| Crystal | Space group | System | Functional | Remark | On-site force constant (stiffest axis, with all other atoms held) [eV/Å²] | On-site force constant (middle axis, with all other atoms held) [eV/Å²] | On-site force constant (softest axis, with all other atoms held) [eV/Å²] |
|---|---|---|---|---|---|---|---|
| rhombohedral LaAlO3 | R-3c | Si on Al's site next to interstitial H, charge 0, C1 symmetry, atom: the defect's Si, with 6 O as neighbours | r2SCAN meta-GGA | may depend on the cell's size and k-points | 33.1 | 22.0 | 21.4 |